Q: What does scalar-relativistic CCSD(T) give for the nickel–osmium neutral-atom pair in isolation (lowest-energy state found, zero impact parameter, as a function of c.m. collision energy) (remark: not checked against measurements; lacks spin-orbit coupling, which matters here; less sure, as one determinant describes the pair poorly)?
A: The r_min at 1 eV is 1.762 angstrom, the r_min at 3 eV is 1.675 angstrom and the r_min at 10 eV is 1.506 angstrom.

Task: estimate the r2SCAN ΔSCF on r2SCAN+rVV10 geometries result for a W atom (in Cl2OW; bonded to O and 2 Cl, and to Si of the surface) of reacted WOCl4 (split into Cl2OW (on Si) and 2 × Cl (on Si)) on clean (100) surface of silicon with p(2×2) ordering of buckled dimers (θ = 0.85 nm⁻²) (remark: not checked against measurements; other products may be lower; less sure for a transition metal in a compound).
Answer: initial-state part of the W 4f7/2 shift (relative to W bonded to O and 4 Cl in gaseous WOCl4) -2.38 eV

Q: What does r2SCAN+rVV10 give for the reaction [C4H10O2Si]H* + HfCl4 → [C4H10O2Si]HfCl3* + HCl at a full inhibitor layer of butyltrihydroxysilane (bound by Si(nBu)(OH)3 + H* → SiC4H11O2* + H2O; 2.8 per nm²) on a-SiO₂ with an OH site density of 4.1 sites/nm² (1.45 nm² periodic slab model) (remark: one patch of a glass that a learned potential made; the slab has a lower form)?
A: The Bader partial charge on the reacting O atom in the transition-state structure is -1.48 e, the Bader partial charge on the reacting H atom in the transition-state structure is 0.48 e, the Bader partial charge on the reacting Hf atom in the transition-state structure is 2.56 e and the Bader partial charge on the reacting Cl atom in the transition-state structure is -0.52 e.

Task: estimate the r2SCAN + Landauer transport result for an O guest atom in an interstitial hole of the asymmetric 22° (10 9̄ 1̄ 7)/(5 1̄1 6 7) grain boundary of A3 (hcp) Ru (site ranked 2 of 136 by stability with a machine-learned interatomic potential (1 = most stable), 0.84 solute atoms/nm²) (remark: this method missed its lab check on pure metals' clean boundaries).
Answer: excess specific resistance relative to the clean boundary 0.028 fΩ m², areal resistance 0.690 fΩ m², mean electron reflection probability for incidence from the (10 9̄ 1̄ 7) grain 51.8 %, mean electron reflection probability for incidence from the (5 1̄1 6 7) grain 52.9 % and Landauer G/A 0.7578 ×10¹⁵ S/m²

Q: What does LC-ωPBE-D3(BJ)/SMD//B3LYP-D4 give for the aqueous cleavage of the Si-O bond of Si(NH2)2(OH)-OSiH3 (a cluster model of silicon oxynitride) by HF2⁻ (3 further explicit waters, etchant at 1 mol/L, a second alternative to the lowest path found, associative path) (remark: this method missed its lab check)?
A: The Gibbs free energy barrier at 25 °C (largest rise from the reactants or any preceding minimum) is 83.4 kJ/mol.

Task: estimate the HSE06 on r2SCAN+rVV10 geometries result for defect pyrochlore KTaO₃ (at equilibrium lattice parameters) (remark: not checked against measurements; the defect-pyrochlore cell's phonons weren't tested).
Answer: energy difference ΔE relative to the perovskite structure 109.3 meV per formula unit

Q: What does r2SCAN give for a Zn atom (neighbours O at 1.96, 1.97, 1.99 and 2.07 Å; H at 1.73 Å; nearest metal Zn at 2.93 Å; 1.73 Å from the defect) at interstitial H (charge 0; as H on metal; nearest metals Zn at 1.7 Å, Zn at 1.8 Å, Zn at 2.4 Å, Zn at 2.7 Å and Zn at 3.4 Å) in amorphous Ga-Zn mixed oxide with a molar Ga-to-Zn ratio of 1:5 (remark: a learned potential made the glass; the structure isn't a minimum in HSE06; the isotropic part lacks core polarization; this form is never the stable one in HSE06)?
A: The isotropic value of the ⁶⁷Zn hyperfine A tensor is -59.0 MHz, the smallest-magnitude principal component of the zinc-67 hyperfine interaction is -47.2 MHz, the intermediate-magnitude principal value of the ⁶⁷Zn hyperfine tensor is -49.9 MHz and the zinc-67 principal hyperfine parameter A of largest magnitude is -80.0 MHz.

Task: estimate the r2SCAN+rVV10 with HSE06 band edges result for a N atom occupying a S lattice site in 3R-moly disulfide (substitutional 3a site bonded to 3 Mo, mean bond length at the site 2.40 Å, atoms exchanged with the pure elemental phases) (remark: not checked against measurements).
Answer: defect formation energy at mid-gap 1.54 eV and most stable charge state with the Fermi level at midgap -1 e

Q: What does RPBE//rev-vdW-DF2 give for CH₃C(O)N(ads) → CH₃CO(ads) + N(ads) on the Co(0001) surface (remark: not checked against measurements)?
A: The surface reaction energy ΔE, each adsorbate in its own cell is 0.54 eV.

Q: What does PBEsol give for a 3-atom Ti cluster on bare TiN(111), ending in Ti (putative global minimum, unreacted with the surface) (remark: the same calculation in r2SCAN+rVV10 missed its lab check; includes a change of the slab's own moment; the slab's magnetism may be an artefact)?
A: The energy gain per atom on clustering of isolated adatoms (positive if clustering is favourable) is 0.40 eV, the detachment energy of one atom to an isolated adatom is 0.75 eV, the per-atom energy with the bulk metal as zero is 0.47 eV and the mean adsorption energy per atom relative to free atoms (positive = exothermic) is 5.35 eV.

Q: What does scalar-relativistic r2SCAN give for the tin–barium neutral-atom pair in isolation (lowest-energy electronic state found)?
A: The ε_HOMO(R = 1.4 Å) is -3.82 eV, the ε_HOMO(R = 1.5 Å) is -3.76 eV, the ε_HOMO(R = 1.6 Å) is -3.70 eV, the ε_HOMO(R = 1.8 Å) is -3.54 eV, the ε_HOMO(R = 2 Å) is -3.35 eV and the ε_HOMO(R = 2.2 Å) is -3.15 eV.

Task: estimate the r2SCAN result for a Ga atom (bonded to 4 O; 3.10 Å from the defect) at an O vacancy (charge +2; the missing O was bonded to 1 In, 1 Ga and 1 Zn; nearest metals In at 1.7 Å, Zn at 2.1 Å, Zn at 3.0 Å, Ga at 3.1 Å and Ga at 3.4 Å) in amorphous InGaZnO₄ (a-InGaZnO₄) (remark: such values missed their lab check; a learned potential made the glass; includes a lasting rearrangement of the glass).
Answer: quadrupole interaction constant C_Q of the ⁷¹Ga nucleus 28.6 MHz and η (EFG) 0.26

Task: estimate the scalar-relativistic r2SCAN result for the ruthenium–rhodium neutral-atom pair in isolation (lowest-energy electronic state found).
Answer: energy of the next electron configuration found above the lowest at 0.7 Å separation 0.03 eV, energy of the next electron configuration found above the lowest at 0.8 Å separation 0.26 eV, energy of the next electron configuration found above the lowest at 0.9 Å separation 0.28 eV, energy of the next electron configuration found above the lowest at 1 Å separation 0.04 eV, energy of the next electron configuration found above the lowest at 1.1 Å separation 0.24 eV and energy of the next electron configuration found above the lowest at 1.2 Å separation 0.48 eV

Task: estimate the PBE0-D3(BJ)//ωB97X-D3(BJ) result for the gas-phase ligand exchange SiBr4 + AlCl3 → SiBr3Cl + AlBrCl2 (remark: not checked against measurements).
Answer: enthalpy barrier at 298 K with respect to the free reactants on the singlet potential energy surface 47.3 kJ/mol

Task: estimate the r2SCAN+rVV10 result for one Ne atom in non-crystalline Si₃N₄ (bottleneck of one cell, ring = 5 Si + 5 N, d(bottleneck center–nearest atom) = 1.18 Å in the unperturbed host, guest–host d_min = 2.20 Å for Ne···N) (remark: not checked against measurements; a learned potential made the glass; bonds of the glass change).
Answer: ETS − E_gas for permeation (TS: highest point of the easiest path through the glass, gas: free-gas reference state) 4.38 eV, diffusion activation energy ED (maximum along the most favourable pathway through the glass, measured from the most stable site) 4.11 eV and zero-point contribution to the permeation barrier 0.05 eV

Q: What does RPBE ΔSCF on r2SCAN+rVV10 geometries give for an O atom (in OS; bonded to S, and to Al of the surface) of reacted SOCl2 (split into OS (on Al and Ni) and 2 × Cl (on Al and Ni)) on bare (110) face of NiAl (θ = 1.08 nm⁻²) (remark: its lab check passed, but had no case like this; other products may be lower)?
A: The O 1s core-level binding energy relative to EF (calibrated against one experimental peak) is 529.97 eV.

Q: What does transition-state theory on ωB97M-V//r2SCAN+rVV10 give for H2 adsorbed on a full inhibitor layer of butanethiol (bound by BuSH + OH* → C4H9S* + H2O; 2.7 per nm²) on a-TiO₂ with an OH site density of 4.1 sites/nm² (1.46 nm² periodic slab model) (remark: r2SCAN+rVV10 missed its lab check on layers' densities and losses; one patch of a glass that a learned potential made)?
A: The Arrhenius activation energy for molecular desorption (250 °C) is 0.02 eV, the log10 of the molecular desorption rate constant in s⁻¹ at 150 °C is 12.7, the log10 of the molecular desorption rate constant in s⁻¹ at 250 °C is 12.7, the log10 of the molecular desorption rate constant in s⁻¹ at 350 °C is 12.7 and the log10 of the molecular desorption rate constant in s⁻¹ at 450 °C is 12.7.

Task: estimate the r2SCAN+rVV10 result for pseudomorphic Ru on Cu(111).
Answer: pseudomorphic strain of the layer relative to its own hexagonal close-packed (0001) plane (positive when stretched) -6.6 %

Task: estimate the r2SCAN+rVV10 result for a C atom (in C4F6, which has no bond to the surface; bonded to 2 F and 2 C; one of 2 alike) of reacted octafluorocyclobutane (split into C4F6 (with no bond to the surface) and 2 × F (on Si)) on bare NiSi(010), in the setting Pnma, whose b is the shortest axis (coverage 0.89 per nm²) (remark: the thin slab distorts; the surface is metastable, as it has a lower form; other products may be lower).
Answer: length of the shortest carbon–fluorine bond 1.34 angstrom, maximum C–F bond length 1.36 angstrom, shortest C–C bond 1.50 angstrom, maximum C–C bond length 1.57 angstrom and perpendicular height above the outermost heavy atom of the adsorbate-free substrate 3.6 angstrom

Q: What does B3LYP-D4/C-PCM with no outer waters give for [SnF₂(H₂O)₄]²⁺(aq) (octahedral, spin multiplicity 1)?
A: The max. harmonic vib. freq. is 3740 1/cm.

Task: estimate the HSE06-D3(BJ)//r2SCAN+rVV10 result for the reaction SiH3CH3(g) → SiH3* + CH3* (dissociative adsorption) at the two atoms of one dimer (bare Ge and bare Ge) on otherwise H-covered Ge(001)-2×1 (2.56 nm² cell) (remark: not checked against measurements).
Answer: reactant adsorption energy (negative if bound) -0.61 eV and E_rxn (product vs. separated reactants) -1.70 eV

Q: What does r2SCAN give for an isolated 1.05 nm thick (110) slab of ruthenium monoaluminide (RuAl) in Pm3̄m, cubic (5 monolayers, 300 K, transport along [001], projected onto atomic spheres) (remark: magnetic here, unlike the bulk, perhaps spuriously; functionals differ widely on its moments)?
A: The G_layer/G_total (ballistic, layer 1 from the top, Al/Ru) is 21.4 %, the G_layer/G_total (ballistic, layer 2 from the top, Al/Ru) is 19.3 % and the G_layer/G_total (ballistic, layer 3 from the top, Al/Ru) is 18.6 %.

Q: What does PBEsol give for the fcc Rh(111) / Pd3Si-terminated Fe2P-type Pd2Si(0001) junction (listed from the bottom up, matched at 16:3 surface cells, strained by up to 2.1%, each crystal's close-packed rows turned from the last one's by 21°) (remark: the same calculation in r2SCAN missed its lab check; an idealized interface; a lower structure may exist)?
A: The work of adhesion between bottom Rh and top Pd₂Si is 3.43 J m⁻².

Task: estimate the r2SCAN-D4//ωB97X-D3(BJ) result for I-atom loss on electron ionization of gaseous OsI₃ (products: OsI₂⁺ + I + 2 e⁻) (remark: not checked against measurements).
Answer: thermodynamic threshold energy at 0 K 10.73 eV